Relaxed structures from a DFT study of these cases:
- an O vacancy with added H near the interface of Al2O3 on In0.5Ga0.5As(110)
- an O vacancy near the interface of Al2O3 on In0.5Ga0.5As(110)

They can include metastable forms and reference structures, such as a clean host or a free molecule. Learned potentials proposed many of the starting structures, and made any amorphous part.

A periodic cell (Al60As54Ga30H5In24O89, charge -1), relaxed in r2SCAN:
262
Lattice="11.849 0 0 0 12.4576 0 0.4713 -0.3127 30.4117" pbc="T T T"
As 1.62 4.12 0.142
As 1.595 8.237 0.182
As 7.351 8.277 0.155
As 1.602 12.429 0.317
As 7.808 4.173 0.439
Ga 3.057 6.19 0.481
Ga 9.061 1.927 0.641
Ga 8.892 6.478 0.655
Ga 8.923 10.053 0.705
Ga 2.704 10.295 0.833
As 7.711 12.302 0.785
Ga 2.72 2.087 0.87
H 8.51 12.315 2.072
In 0.187 4.128 2.357
In 0.243 8.223 2.438
In 6.033 8.208 2.445
In 6.08 4.167 2.488
In 0.129 12.354 2.501
As 10.451 2.03 2.637
As 4.42 2.114 2.618
As 4.396 6.166 2.571
As 10.407 6.203 2.562
As 4.372 10.25 2.619
As 10.406 10.24 2.638
In 5.811 12.394 2.683
As 1.646 4.106 4.577
As 7.612 4.09 4.616
Ga 8.986 6.171 4.634
As 1.694 8.207 4.622
As 7.58 8.224 4.583
As 1.681 12.38 4.631
Ga 3.014 2.038 4.692
Ga 8.953 2.002 4.653
Ga 3.08 6.143 4.655
Ga 3.028 10.292 4.711
Ga 8.943 10.296 4.653
As 7.552 12.384 4.667
As 10.302 1.987 6.724
In 5.998 4.066 6.709
In 11.899 4.07 6.673
As 4.397 6.136 6.726
As 10.302 6.146 6.72
In 5.997 8.212 6.697
In 11.901 8.221 6.674
As 10.302 10.304 6.704
In 11.912 12.377 6.705
As 4.375 2.002 6.753
As 4.399 10.293 6.754
In 5.98 12.384 6.78
Ga 2.982 1.994 8.824
Ga 8.935 1.982 8.817
As 7.562 4.048 8.805
As 1.617 4.067 8.779
Ga 2.995 6.137 8.772
Ga 8.924 6.127 8.802
As 1.627 8.213 8.763
As 7.571 8.212 8.79
Ga 3.006 10.284 8.817
Ga 8.929 10.297 8.773
As 1.635 12.363 8.798
As 7.56 -0.089 8.852
As 4.367 6.127 10.812
In 11.849 8.196 10.834
As 10.272 10.292 10.822
In 5.937 -0.091 10.942
In 11.88 -0.088 10.887
As 4.333 1.97 10.896
As 10.266 1.981 10.898
In 5.941 4.033 10.888
In 11.88 4.041 10.891
As 10.257 6.107 10.881
In 5.965 8.201 10.887
As 4.36 10.27 10.878
As 1.679 4.031 12.939
Ga 2.997 6.123 12.862
Ga 8.833 6.087 12.94
As 1.586 8.176 12.896
Ga 8.854 10.325 12.857
As 7.473 -0.074 13.047
Ga 3.016 1.938 13.019
Ga 8.868 1.967 12.987
As 7.46 4.028 13.019
As 7.523 8.198 12.986
Ga 2.987 10.225 12.957
As 1.648 12.318 12.95
As 10.268 6.043 14.941
In 11.676 8.223 14.856
As 10.105 10.279 14.924
In 11.758 12.273 14.914
As 10.378 1.994 14.967
In 11.96 4.042 15.026
As 4.264 6.153 14.957
As 4.321 10.275 15.031
As 4.381 1.871 15.135
In 5.835 4.039 15.134
In 5.936 8.213 15.117
In 6.191 12.288 15.422
Ga 8.041 10.432 16.377
Ga 2.479 6.332 16.66
Ga 2.633 9.911 16.766
As 7.815 3.853 16.929
Ga 2.755 1.914 16.995
Ga 8.94 5.992 17.022
As 1.536 12.196 17.02
As 0.959 8.165 17.135
As 7.54 7.976 17.213
Ga 9.475 1.935 17.278
As 1.445 4.14 17.308
As 7.796 0.219 17.573
O 3.513 6.653 18.238
H 3.448 9.447 18.187
H 7.162 3.875 18.297
O 10.778 2.787 18.463
H 10.608 9.941 18.461
O 3.429 1.455 18.886
O 9.972 5.503 18.851
O 10.501 0.428 19.145
O 4.995 4.109 19.088
Al 11.331 4.397 19.06
Al 2.164 0.146 19.323
Al 3.905 8.003 19.331
Al 11.101 11.343 19.271
Al 3.83 5.366 19.372
Al 7.134 8.494 19.587
O 5.305 9.107 19.561
O 8.204 9.918 19.614
Al 9.84 9.12 19.79
O 0.883 11.17 19.837
O 8.867 7.694 19.9
Al 11.19 1.806 19.965
Al 4.049 2.728 19.952
O 6.375 11.559 20.099
O 2.829 4.136 20.213
Al 9.043 6.045 20.246
O 3.314 11.283 20.222
O 1.15 1.373 20.275
Al 6.273 4.072 20.328
O 2.363 8.374 20.329
O 5.962 2.354 20.421
O 0.759 5.728 20.429
O 4.598 6.637 20.371
Al 4.963 10.625 20.385
O 7.386 5.43 20.511
Al 2.016 10.1 20.574
Al 6.399 0.721 20.689
O 11.004 3.609 20.734
O 11.373 8.556 20.697
Al 8.171 11.233 20.728
O 10.162 10.732 20.792
Al 0.882 7.41 20.889
O 8.112 0.556 21.124
O 6.789 7.996 21.372
Al 1.713 4.643 21.482
Al 5.948 6.402 21.515
O 3.593 2.162 21.645
O 10.732 1.23 21.727
Al 1.904 1.811 21.794
O 5.444 4.582 21.836
O 9.884 5.949 21.871
O 5.33 0.436 22.04
Al 11.29 9.965 21.997
O 5.046 10.201 22.144
Al 9.069 1.439 22.244
Al 10.283 4.221 22.234
O 1.293 9.973 22.185
O 7.836 10.502 22.373
O 1.202 3.229 22.528
Al 6.539 9.268 22.549
O 8.81 3.175 22.616
O 2.678 5.47 22.71
O 0.639 7.109 22.719
Al 4.891 1.999 22.942
O 1.478 0.523 22.964
Al 10.696 7.172 22.991
Al 11.531 0.446 23.079
O 5.227 6.657 23.106
O 10.495 8.903 23.192
Al 4.84 11.651 23.234
Al 4.387 5.068 23.292
O 11.117 11.261 23.313
O 9.008 0.461 23.727
O 11.194 4.406 23.726
Al 2.041 9.69 23.75
O 6.521 2.006 23.872
Al 2.026 6.649 23.908
O 2.958 8.209 23.857
Al 8.03 11.402 23.921
O 4.346 3.449 24.004
O 4.165 0.768 24.124
Al 7.666 3.343 24.104
O 3.268 10.94 24.15
O 6.225 8.75 24.184
O 6.337 11.728 24.193
Al 0.535 3.018 24.304
O 11.252 1.58 24.396
Al 4.602 7.674 24.39
Al 2.426 0.582 24.478
O 6.969 4.787 24.649
O 10.192 6.735 24.622
Al 10.777 10.058 24.606
O 3.689 6.047 24.898
O 0.759 9.703 24.931
O 2.135 2.261 24.951
O 8.921 10.3 24.956
Al 6.095 0.731 25.247
Al 9.569 1.312 25.24
Al 11.301 5.36 25.262
O 8.886 2.959 25.352
O 0.978 6.42 25.393
Al 3.761 2.832 25.545
O 12.159 3.866 25.866
Al 6.622 8.538 25.902
O 2.122 -0.161 26.046
O 7.783 0.53 25.973
Al 3.386 11.058 25.986
O 7.591 7.039 26.074
O 4.889 8.204 26.119
Al 9.342 7.058 26.155
O 5.069 1.829 26.318
Al 6.91 5.345 26.283
O 4.993 11.482 26.316
O 10.828 10.345 26.379
Al 3.85 5.641 26.633
O 3.059 4.019 26.726
O 10.268 5.675 26.765
O 2.582 9.74 26.835
Al 0.711 9.973 26.777
Al 9.04 10.13 26.786
O 10.148 1.458 26.892
O 7.199 9.847 26.931
O 5.439 5.471 27.091
Al 1.246 6.848 27.138
Al 9.047 3.084 27.16
Al 1.391 3.698 27.261
O 9.511 8.397 27.285
O 2.965 6.993 27.425
O 7.795 4.345 27.476
Al 3.807 8.593 27.508
O 12.206 8.302 27.585
Al 7.975 0.38 27.734
Al 5.818 10.76 27.7
Al 1.815 0.349 27.817
O 1.002 2.001 27.82
O 0.808 5.305 27.954
O 0.552 11.487 27.957
O 9.13 11.503 27.974
Al 5.01 1.239 28.07
O 6.338 -0.089 28.301
O 3.447 0.574 28.265
Al 11.145 1.889 28.262
O 8.095 2.03 28.28
O 10.46 3.539 28.332
Al 10.922 5.239 28.358
O 4.805 9.597 28.487
Al 10.722 8.277 28.627
Al 6.992 3.362 28.837
Al 10.776 11.509 28.788
O 5.469 2.616 28.992
O 10.55 6.631 29.357
O 10.738 0.733 29.51
O 10.616 9.839 29.491
H 4.593 5.884 29.741

A periodic cell (Al60As54Ga30H5In24O89, net moment 1 μB), relaxed in r2SCAN:
262
Lattice="11.849 0 0 0 12.4576 0 0.4713 -0.3127 30.4117" pbc="T T T"
As 1.608 4.111 0.155
As 1.587 8.222 0.19
As 7.347 8.272 0.151
As 1.596 12.414 0.322
As 7.811 4.173 0.441
Ga 3.046 6.175 0.49
Ga 9.061 1.926 0.63
Ga 8.893 6.478 0.653
Ga 8.916 10.053 0.699
Ga 2.698 10.281 0.832
As 7.71 12.301 0.785
Ga 2.706 2.074 0.874
H 8.506 12.314 2.074
In 0.174 4.116 2.36
In 0.232 8.213 2.437
In 6.026 8.194 2.433
In 6.074 4.155 2.475
In 0.117 12.34 2.494
As 10.442 2.017 2.639
As 4.414 2.103 2.618
As 4.391 6.152 2.577
As 10.4 6.194 2.569
As 4.369 10.235 2.619
As 10.394 10.228 2.641
In 5.802 12.382 2.666
Ga 8.938 1.985 4.642
As 1.639 4.089 4.577
As 7.601 4.073 4.611
Ga 8.973 6.154 4.628
As 1.687 8.191 4.621
As 7.569 8.206 4.578
Ga 8.928 10.279 4.646
As 1.675 12.365 4.621
Ga 3.007 2.023 4.684
Ga 3.071 6.126 4.652
Ga 3.018 10.276 4.7
As 7.54 12.367 4.658
As 10.291 1.966 6.716
In 5.986 4.047 6.694
In 11.887 4.048 6.658
As 4.382 6.113 6.732
As 10.293 6.123 6.718
In 5.98 8.188 6.678
In 11.887 8.199 6.657
As 4.386 10.27 6.749
As 10.291 10.282 6.701
In 11.897 12.355 6.676
As 4.364 1.984 6.754
In 5.964 12.363 6.758
Ga 2.965 1.972 8.812
Ga 8.92 1.957 8.793
As 1.596 4.04 8.777
As 7.556 4.027 8.796
Ga 2.976 6.11 8.768
Ga 8.918 6.106 8.79
As 1.607 8.185 8.758
As 7.561 8.183 8.774
Ga 2.984 10.254 8.794
Ga 8.914 10.268 8.758
As 1.621 12.337 8.773
As 7.551 12.343 8.832
As 4.353 6.094 10.814
In 11.841 8.17 10.828
As 4.362 10.235 10.847
As 10.243 10.253 10.826
In 11.852 12.328 10.833
As 4.322 1.946 10.891
As 10.242 1.944 10.887
In 5.931 4.006 10.863
In 11.85 4.013 10.871
As 10.238 6.083 10.889
In 5.956 8.162 10.855
In 5.92 12.339 10.897
Ga 8.809 10.276 12.846
As 1.646 4.01 12.928
Ga 8.808 6.05 12.935
Ga 2.984 6.089 12.855
As 1.605 8.159 12.888
Ga 3.025 10.199 12.923
As 1.671 12.279 12.871
As 7.435 -0.116 13.022
Ga 2.984 1.926 12.988
Ga 8.837 1.929 12.952
As 7.425 3.985 13.02
As 7.483 8.15 12.984
In 11.709 8.172 14.844
In 11.772 12.262 14.778
As 10.37 1.958 14.915
As 10.248 6.025 14.938
As 10.142 10.241 14.877
In 11.933 4.024 15.013
As 4.21 6.071 14.985
As 4.342 10.227 15.032
In 5.792 3.963 15.134
In 5.886 8.106 15.098
As 4.257 1.832 15.169
In 6.101 12.296 15.348
Ga 8.228 10.342 16.456
Ga 2.467 6.314 16.726
Ga 2.665 9.85 16.784
As 7.786 3.832 16.917
Ga 8.934 5.986 17.019
As 1.464 12.111 16.996
Ga 2.664 1.974 17.071
As 0.958 8.149 17.142
Ga 9.375 1.851 17.159
As 7.499 7.978 17.199
As 1.34 4.132 17.346
As 7.701 0.079 17.468
H 3.493 9.476 18.177
H 7.159 3.807 18.293
O 3.528 6.66 18.272
H 10.684 9.959 18.425
O 10.606 2.646 18.451
Al 11.504 11.423 18.638
O 9.911 5.487 18.81
O 3.434 1.478 18.863
Al 11.16 4.255 18.988
O 10.531 0.249 19.119
O 5.038 4.133 19.107
Al 2.241 0.138 19.36
Al 3.871 5.385 19.417
Al 3.945 8.014 19.376
O 8.231 10.001 19.542
Al 7.196 8.567 19.605
O 5.337 9.137 19.562
Al 9.909 9.255 19.834
O 0.958 11.176 19.787
Al 11.149 1.664 19.942
O 8.939 7.779 19.867
Al 4.088 2.74 19.958
O 6.403 11.607 20.095
O 1.155 1.36 20.239
O 2.865 4.141 20.212
Al 9.071 6.123 20.245
O 3.362 11.319 20.236
O 5.994 2.354 20.409
Al 6.312 4.087 20.36
O 4.647 6.658 20.39
O 2.425 8.423 20.354
Al 5.013 10.658 20.404
O 7.416 5.472 20.501
O 0.855 5.805 20.486
Al 2.048 10.136 20.613
O 10.965 3.602 20.68
O 11.442 8.614 20.708
Al 6.429 0.726 20.764
Al 8.301 11.246 20.767
Al 0.933 7.467 20.943
O 10.069 10.687 20.953
O 8.156 0.597 21.104
O 6.838 8.034 21.373
Al 1.759 4.684 21.488
Al 5.999 6.432 21.533
O 3.602 2.153 21.627
O 10.739 1.222 21.708
Al 1.897 1.836 21.766
O 5.494 4.602 21.858
O 9.922 5.989 21.852
Al 11.289 10.007 22.026
O 5.341 0.448 22.079
Al 10.307 4.25 22.204
O 1.314 10.025 22.208
O 5.053 10.219 22.157
Al 9.087 1.469 22.257
O 7.805 10.548 22.397
O 1.204 3.258 22.493
O 8.826 3.208 22.613
Al 6.55 9.294 22.568
O 2.722 5.483 22.736
O 0.676 7.16 22.765
O 1.486 0.555 22.949
Al 4.884 2.011 22.963
Al 10.731 7.2 23.01
Al 11.543 0.461 23.078
O 5.26 6.69 23.112
O 10.53 8.921 23.234
Al 4.432 5.094 23.325
Al 4.844 11.659 23.271
O 11.155 11.288 23.374
O 9.01 0.484 23.729
O 11.215 4.438 23.703
Al 2.049 9.701 23.773
O 6.531 2.031 23.872
Al 2.056 6.664 23.93
O 2.983 8.228 23.877
Al 8.034 11.423 23.948
O 4.35 3.46 24.004
O 4.159 0.789 24.14
Al 7.674 3.373 24.106
O 6.239 8.775 24.203
O 3.276 10.955 24.167
O 6.338 11.752 24.23
Al 0.542 3.047 24.285
O 11.25 1.619 24.369
Al 4.627 7.699 24.408
Al 2.42 0.601 24.477
O 10.197 6.739 24.625
Al 10.798 10.074 24.639
O 6.944 4.801 24.657
O 2.133 2.285 24.942
O 3.734 6.066 24.917
O 0.779 9.711 24.965
O 8.935 10.327 24.979
Al 9.58 1.34 25.238
Al 6.118 0.769 25.257
Al 11.311 5.377 25.26
O 8.894 2.987 25.351
O 1 6.425 25.407
Al 3.764 2.842 25.546
O 12.157 3.88 25.855
Al 6.637 8.556 25.923
O 2.125 -0.136 26.05
O 7.798 0.559 25.979
Al 3.384 11.076 26.004
O 7.599 7.05 26.078
O 4.905 8.222 26.139
Al 9.352 7.067 26.161
O 5.076 1.846 26.325
Al 6.913 5.361 26.296
O 4.988 11.483 26.348
O 10.84 10.347 26.414
O 3.065 4.033 26.723
Al 3.868 5.654 26.654
O 10.284 5.69 26.771
Al 0.724 9.978 26.805
Al 9.049 10.141 26.805
O 10.165 1.483 26.887
O 2.592 9.759 26.867
O 7.209 9.862 26.955
O 5.453 5.481 27.126
Al 9.059 3.102 27.162
Al 1.393 3.71 27.245
Al 1.261 6.856 27.152
O 9.515 8.403 27.297
O 2.979 7.007 27.439
O 7.807 4.36 27.479
Al 3.821 8.608 27.527
O 12.218 8.306 27.606
Al 7.978 0.395 27.741
Al 5.821 10.769 27.724
Al 1.819 0.372 27.815
O 1.007 2.021 27.821
O 0.821 5.308 27.96
O 0.561 11.508 27.971
O 9.137 11.523 27.985
Al 5.014 1.252 28.078
O 6.344 -0.073 28.312
O 3.446 0.599 28.283
Al 11.151 1.907 28.266
O 8.107 2.046 28.283
O 10.465 3.554 28.342
Al 10.934 5.25 28.364
O 4.817 9.603 28.521
Al 10.728 8.284 28.636
Al 6.997 3.376 28.834
Al 10.782 11.522 28.792
O 5.477 2.628 28.997
O 10.556 6.636 29.371
O 10.738 0.751 29.516
O 10.617 9.849 29.498
H 4.586 5.869 29.755

A periodic cell (Al60As54Ga30H5In24O89, charge -1), relaxed in r2SCAN:
262
Lattice="11.849 0 0 0 12.4576 0 0.4713 -0.3127 30.4117" pbc="T T T"
As 7.353 8.269 0.148
As 1.609 4.107 0.156
As 1.587 8.219 0.189
As 1.599 12.41 0.32
As 7.811 4.171 0.441
Ga 3.047 6.172 0.489
Ga 9.065 1.924 0.627
Ga 8.897 6.473 0.65
Ga 8.921 10.052 0.695
Ga 2.704 10.276 0.827
As 7.713 12.299 0.782
Ga 2.708 2.069 0.871
H 8.508 12.313 2.071
In 0.177 4.115 2.364
In 0.234 8.212 2.438
In 6.031 8.194 2.434
In 6.074 4.155 2.478
In 0.12 12.339 2.494
As 10.443 2.016 2.635
As 4.414 2.101 2.615
As 4.391 6.153 2.575
As 10.401 6.192 2.567
As 4.37 10.234 2.616
As 10.395 10.227 2.638
In 5.805 12.381 2.67
Ga 8.94 1.987 4.644
As 1.638 4.091 4.58
As 7.599 4.074 4.613
Ga 8.974 6.155 4.631
As 1.684 8.193 4.622
As 7.568 8.207 4.58
Ga 8.929 10.28 4.647
As 1.673 12.366 4.621
Ga 3.006 2.023 4.687
Ga 3.071 6.129 4.654
Ga 3.019 10.277 4.703
As 7.54 12.368 4.66
As 10.286 1.969 6.717
In 5.981 4.05 6.7
In 11.885 4.052 6.667
As 4.38 6.119 6.731
As 10.288 6.128 6.719
In 5.98 8.194 6.688
In 11.885 8.203 6.666
As 4.383 10.275 6.749
As 10.286 10.285 6.701
In 11.895 12.359 6.683
As 4.36 1.986 6.753
In 5.964 12.367 6.768
Ga 2.962 1.976 8.82
Ga 8.913 1.963 8.802
As 1.596 4.048 8.779
As 7.543 4.03 8.798
Ga 2.975 6.119 8.774
Ga 8.906 6.108 8.796
As 1.603 8.191 8.762
As 7.553 8.19 8.784
Ga 2.984 10.26 8.806
Ga 8.908 10.275 8.765
As 1.618 12.343 8.774
As 7.541 12.348 8.842
As 4.345 6.105 10.818
In 11.819 8.169 10.828
As 10.24 10.265 10.822
In 11.842 12.345 10.837
As 4.315 1.952 10.895
As 10.237 1.962 10.885
In 5.923 4.014 10.878
In 11.849 4.024 10.881
As 10.219 6.084 10.889
In 5.948 8.175 10.879
As 4.343 10.242 10.863
In 5.913 12.344 10.924
As 1.646 4.014 12.932
Ga 2.974 6.098 12.867
Ga 8.789 6.06 12.949
As 1.563 8.147 12.887
Ga 2.971 10.188 12.936
Ga 8.819 10.294 12.862
As 1.654 12.293 12.866
As 7.438 -0.098 13.035
Ga 2.983 1.927 13.008
Ga 8.83 1.944 12.965
As 7.409 3.995 13.032
As 7.48 8.171 12.998
In 11.745 12.262 14.77
As 10.358 1.969 14.93
As 10.232 6.032 14.941
In 11.665 8.199 14.853
As 10.102 10.263 14.914
In 11.918 4.033 15.009
As 4.224 6.111 14.976
As 4.276 10.24 15.027
In 5.763 3.971 15.147
In 5.903 8.178 15.14
As 4.278 1.799 15.169
In 6.169 12.239 15.41
Ga 8.024 10.385 16.354
Ga 2.463 6.317 16.699
Ga 2.613 9.827 16.768
As 7.778 3.831 16.906
Ga 2.665 1.972 17.047
Ga 8.907 5.974 17.027
As 1.446 12.113 16.99
Ga 9.385 1.884 17.202
As 7.517 7.953 17.223
As 0.919 8.12 17.152
As 1.351 4.137 17.332
As 7.756 0.162 17.547
H 3.46 9.454 18.169
H 7.169 3.812 18.293
O 3.509 6.66 18.261
H 10.682 9.961 18.43
O 10.661 2.663 18.463
Al 11.494 11.429 18.627
O 9.919 5.473 18.829
O 3.432 1.475 18.853
Al 11.198 4.275 19.004
O 10.547 0.256 19.15
O 5.023 4.134 19.091
Al 2.238 0.135 19.344
Al 3.854 5.384 19.4
Al 3.936 8.016 19.355
Al 7.193 8.555 19.593
O 5.326 9.133 19.562
O 8.224 9.991 19.55
Al 9.901 9.259 19.826
O 0.954 11.172 19.775
Al 11.172 1.674 19.945
Al 4.084 2.738 19.942
O 8.946 7.777 19.889
O 6.401 11.589 20.104
O 1.169 1.356 20.245
O 2.857 4.138 20.209
Al 9.068 6.12 20.242
O 3.358 11.317 20.235
Al 6.306 4.092 20.334
O 5.988 2.363 20.403
O 4.631 6.654 20.38
O 2.419 8.418 20.353
Al 5.006 10.65 20.402
O 7.411 5.472 20.505
O 0.844 5.799 20.481
Al 2.042 10.133 20.599
Al 6.441 0.731 20.714
O 11.004 3.605 20.696
O 11.439 8.613 20.713
Al 8.292 11.243 20.759
Al 0.929 7.465 20.93
O 10.061 10.684 20.959
O 8.156 0.591 21.11
O 6.827 8.031 21.369
Al 1.752 4.676 21.483
Al 5.989 6.431 21.516
O 3.612 2.151 21.618
O 10.75 1.23 21.716
Al 1.913 1.828 21.766
O 5.483 4.599 21.843
O 9.922 5.985 21.856
Al 11.286 10.005 22.019
O 5.376 0.461 22.067
Al 9.094 1.465 22.249
Al 10.32 4.251 22.201
O 1.313 10.029 22.201
O 5.052 10.225 22.164
O 7.803 10.543 22.4
O 1.224 3.249 22.503
O 8.843 3.207 22.609
Al 6.548 9.291 22.56
O 2.714 5.484 22.729
O 0.677 7.16 22.76
O 1.497 0.549 22.949
Al 4.903 2.021 22.936
Al 10.731 7.202 23.001
Al 11.555 0.459 23.075
O 5.257 6.686 23.103
O 10.535 8.922 23.24
Al 4.424 5.093 23.303
Al 4.865 11.678 23.26
O 11.159 11.289 23.374
O 9.016 0.487 23.729
O 11.228 4.432 23.702
Al 2.052 9.708 23.76
O 6.549 2.052 23.864
Al 2.055 6.669 23.92
O 2.986 8.234 23.876
Al 8.041 11.422 23.937
O 4.36 3.463 23.996
O 4.174 0.8 24.12
Al 7.703 3.386 24.094
O 6.241 8.772 24.199
O 3.271 10.973 24.16
O 6.35 11.768 24.239
Al 0.557 3.039 24.281
O 11.265 1.612 24.373
Al 4.63 7.695 24.401
Al 2.44 0.584 24.469
O 10.205 6.735 24.62
Al 10.805 10.076 24.636
O 6.977 4.811 24.651
O 2.145 2.269 24.944
O 3.732 6.065 24.908
O 0.789 9.717 24.963
O 8.941 10.334 24.981
Al 6.159 0.81 25.229
Al 9.597 1.342 25.233
O 8.914 2.991 25.347
Al 11.321 5.373 25.253
O 1.006 6.425 25.403
Al 3.773 2.832 25.53
O 12.171 3.876 25.85
Al 6.641 8.552 25.917
O 7.814 0.58 25.98
Al 3.381 11.057 25.998
O 2.136 -0.143 26.05
O 7.608 7.05 26.079
O 4.912 8.21 26.137
Al 9.361 7.063 26.155
O 5.089 1.835 26.313
Al 6.925 5.359 26.29
O 10.847 10.338 26.415
O 4.98 11.432 26.357
Al 3.877 5.647 26.64
O 3.078 4.024 26.714
O 10.294 5.685 26.766
Al 0.731 9.97 26.802
Al 9.054 10.134 26.803
O 10.178 1.483 26.885
O 2.594 9.743 26.869
O 7.218 9.851 26.958
O 5.461 5.471 27.113
Al 1.27 6.849 27.147
Al 9.07 3.096 27.159
Al 1.407 3.703 27.237
O 9.523 8.396 27.295
O 2.988 6.995 27.437
O 7.816 4.353 27.475
Al 3.831 8.597 27.527
O 12.224 8.297 27.603
Al 7.984 0.392 27.739
Al 5.824 10.75 27.728
Al 1.829 0.367 27.809
O 1.017 2.017 27.819
O 0.832 5.301 27.955
O 0.57 11.502 27.967
O 9.143 11.52 27.979
Al 5.023 1.242 28.066
O 6.35 -0.085 28.303
O 3.453 0.601 28.283
Al 11.162 1.903 28.265
O 8.121 2.041 28.286
O 10.475 3.55 28.342
Al 10.945 5.245 28.358
O 4.828 9.578 28.534
Al 10.734 8.278 28.632
Al 7.007 3.37 28.829
Al 10.79 11.517 28.784
O 5.488 2.62 28.983
O 10.563 6.629 29.366
O 10.747 0.745 29.511
O 10.623 9.845 29.492
H 4.585 5.865 29.75
